Computed values

crystal  symmetry  system  functional  conductivity effective mass m*c for 10¹⁹ cm⁻³ n-type doping at 600 K [m_0]  Nv*K* (n-type, 10¹⁹ cm⁻³, 600 K)  power factor S²σ at optimal electron doping at 600 K for a relaxation time of 10 fs [μW/(cm K²)]  best-axis power factor S²σ at optimal electron doping at 600 K for a relaxation time of 10 fs [μW/(cm K²)]  best-to-worst-axis S²σ ratio at 600 K, at the electron concentration that maximises the best-axis S²σ  hole conductivity effective mass at 600 K and a carrier concentration of 10¹⁹ cm⁻³ [m_0]
PbSn2GeTe4  Cm, No. 8  temperature: 600, doping: 19  r2SCAN  0.26  5.8  92.7  103.9  1.3  0.17